Simulation summary

DFT (r2SCAN) gives Sr2Zn3SnGe4 [P-4m2] a small-sphere absorption in water over the 400–700 nm range of 12 μm²/μm³ and a small-sphere absorption in water over the 700–1350 nm range of 4.5 μm²/μm³.